Q: What does HISS give for N-decorated O vacancy near the interface of amorphous ZrO2 on amorphous Al2O3 (0.1 Å into the amorphous Al2O3 from interface 1) (remark: one site in one model; includes a wider rearrangement of the stack; the same calculation in HSE06 missed its lab check)?
A: The +1/-1 trap level above the valence band edge of amorphous ZrO2 is 3.13 eV.

Q: What does hybrid DFT (HSE06) give for gallium-site titanium in monoclinic gallium sesquioxide (charge 0, spin 1/2, on the Ga site with 6 O at a mean 2.00 Å, about Cs symmetry, nucleus: O with 3 Ga at 1.86 to 2.05 Å and 1 Ti at 2.14 Å, 2.14 Å from the atom with the most spin, mean of 2 alike)?
A: The ¹⁷O HFC principal value Aii (lowest in magnitude) is -0.53 MHz, the intermediate-magnitude principal value of the ¹⁷O hyperfine tensor is 2.65 MHz, the principal component of A(¹⁷O) with the largest absolute value is 3.33 MHz and the core-polarization contribution to the ¹⁷O isotropic hyperfine coupling constant is -0.06 MHz.

Task: estimate the r²SCAN+rVV10 result for an unsupported (100) nanosheet comprising 8 cationic layers of t-HfO2 (P42/nmc) (indexed on a 3.6 × 3.6 × 5.2 Å cell, 2×1 cell, bare) (remark: not checked against measurements; it may have no barrier to the lower form; only metastable).
Answer: mean bond length of O bound to 1 cation (at the face with the higher vacuum level) 1.77 Å, mean Bader charge of O bound to 1 cation (at the face with the higher vacuum level) -1.07 e, average M–O_2c bond length at the higher-vacuum-level surface 2.01 Å, average Bader charge of O bonded to 2 cations at the surface with the higher vacuum level -1.30 e, average M–O_3c bond length at the higher-vacuum-level surface 2.13 Å and average Bader charge of O bonded to 3 cations at the surface with the higher vacuum level -1.30 e

Q: What does r²SCAN+rVV10//rev-vdW-DF2 give for the step SiH2I2* → SiH2I* + I* on O-precovered CsCl-type RuSi(110) (Ru/Si termination, 12.3 O nm⁻²) (0.97 nm² cell) (remark: the same calculation in rev-vdW-DF2 missed its lab check on clean surfaces' barriers; the layer has a lower arrangement that the search missed; the surface itself rearranges; counts from the reactant's rearranged layer; the search may have missed a lower arrangement of the layer; may include a further rebuilding of the surface; it binds differently on the clean surface; the clean surface's value is doubtful)?
A: The transition-state destabilisation relative to the clean surface, both energies referenced to the gas (positive = less stable) is 2.74 eV.

Task: estimate the PBE0-D3(BJ)//ωB97X-D3(BJ) result for the gas-phase dissociative electron attachment e⁻ + Sc(NEtMe)2(OH) → Sc(NEtMe)2⁻ + OH (remark: not checked against measurements).
Answer: 0 K thermochemical threshold energy 4.89 eV

Task: estimate the PBEsol ΔSCF on r²SCAN geometries result for Ti on Zr's site next to interstitial F in monoclinic ZrO2 in P21/c (charge -1, atom: F with 3 Zr at 2.22 to 2.34 Å and 6 O at 2.29 to 2.63 Å, part of the defect) (remark: such values missed their lab check, which had only other elements).
Answer: F 1s core-level binding energy shift relative to substitutional F on the O site in charge state +1 -1.71 eV

Q: What does PBEsol ΔSCF on r²SCAN+rVV10 geometries give for a surface O atom (bonded to 4 Zn; 0.1 Å below the adsorbate-free surface's top heavy atom) beside the adsorbed product of the step WF6 → WF5* + F* on pristine (10-10)-oriented slab of wurtzite-phase ZnO (coverage 0.75 per nm²) (remark: its lab check passed, but had no case like this; the product may have lower forms)?
A: The binding energy Eb of the oxygen 1s level with respect to the vacuum level of the surface without adsorbates (calibrated to one measured line) is 535.28 eV and the ΔEB(O 1s) relative to the substrate line is -0.34 eV.

Q: What does HSE06 on r²SCAN geometries give for a Zn atom (neighbours O at 1.90, 1.94, 1.99 and 2.04 Å; nearest metal Zn at 3.08 Å; 2.09 Å from the defect) at an O vacancy (charge +2; the missing O was bonded to 3 In and 1 Zn; nearest metals Zn at 2.1 Å, In at 2.5 Å, In at 2.6 Å, In at 2.8 Å and Zn at 3.1 Å) in amorphous multicomponent oxide with In, Ga and Zn cations in a mole ratio of 5:1:3 (remark: such values missed their lab check; a learned potential made the glass; includes a lasting rearrangement of the glass)?
A: The QCC C_Q for Zn-67 is -21.7 MHz and the asymmetry ηQ of the quadrupole coupling tensor is 0.31.

Task: estimate the LAK on r²SCAN geometries result for an O atom (bonded to 3 Ga; 3.45 Å from the defect) at an O vacancy holding one H (charge +1; as H on metal; the missing O was bonded to 3 Ga; nearest metals Ga at 1.9 Å, Ga at 2.0 Å, Ga at 2.3 Å, Ga at 3.4 Å and Ga at 3.4 Å) in amorphous ternary oxide containing gallium and zinc in a mole ratio of 5 to 1 (remark: such values missed their lab check; a learned potential made the glass).
Answer: nuclear quadrupole coupling constant C_Q of ¹⁷O 4.97 MHz

Task: estimate the hybrid DFT (HSE06) result for a pair made of nitrogen-site fluorine and gallium-site iron in alpha-gallium mononitride (charge +1, spin 2, about Cs symmetry, nucleus: Ga with 4 N at 1.91 to 1.95 Å, 3.31 Å from the atom with the most spin).
Answer: ⁶⁹Ga quadrupole coupling constant -9.47 MHz, asymmetry of the EFG tensor 0.77, atomic spin population (Voronoi partitioning) 0.009 electrons, s-projected spin magnetization within the atom's PAW sphere 0.003 electrons, PAW-sphere p spin population of the atom 0.005 electrons and d contribution to the site's PAW-sphere spin magnetisation 0.002 electrons

Task: estimate the RPBE//rev-vdW-DF2 result for the dissociation of adsorbed N2O into adsorbed N2 and O on CO-precovered Rh(111) (9.9 CO per nm²) (1.01 nm² cell) (remark: the saddle is mainly another motion than the bond's breaking; the reactant is unbound in this method, so this means little).
Answer: Ea from the adsorbed reactant 1.25 eV

Q: What does r²SCAN-D4//ωB97X-D3(BJ) give for the product complex of the gas-phase reaction Hf(CH3)2Cp2 + HOSiH2OSiH2OH → Hf(OSiH2OSiH2OH)(CH3)2Cp + CpH (singlet; path: direct proton transfer from the second OH; second reactant: a molecular model of a pair of neighbouring silanols; surface modeled: silica) (remark: not checked against measurements)?
A: The H − H(separated reactants) at 298 K is -50.1 kJ mol⁻¹.